Computed values

With r2SCAN, we obtain for rock-salt BaO a mean energy of the longitudinal polar phonons of 50 meV.

With r²SCAN+rVV10, we obtain for AlBe2AsSe2 (No. 31) a mean energy of the longitudinal polar phonons of 59 meV and a static permittivity behind the polarons of 8.5.

With r2SCAN, we obtain for Be2GeSe4 (No. 82) a mean energy of the longitudinal polar phonons of 44 meV.

With r²SCAN+rVV10, we obtain for rhombohedral CsGeBr3 (No. 160) a mean energy of the longitudinal polar phonons of 20 meV and a static permittivity behind the polarons of 13.8.

Calculations on Ca2SrLi6O6 (No. 148) with r2SCAN yield a mean energy of the longitudinal polar phonons of 72 meV.

Calculations on ScRb3P2 (No. 72) with r2SCAN yield a mean energy of the longitudinal polar phonons of 23 meV.

Calculations on MgB2N2 (R-3m) with r2SCAN yield a mean energy of the longitudinal polar phonons of 105 meV, an electronic permittivity behind the polarons of 5.14 and a static permittivity behind the polarons of 9.5.